DFT results

DFT (r2SCAN) predicts that MnCu5Au6 in P2/m has a maximum sphere-projected spin moment of 4.18 μB.
DFT (r2SCAN) gives VZr5Sb2 in I4/mcm, #140 a maximum sphere-projected spin moment of 1.00 μB.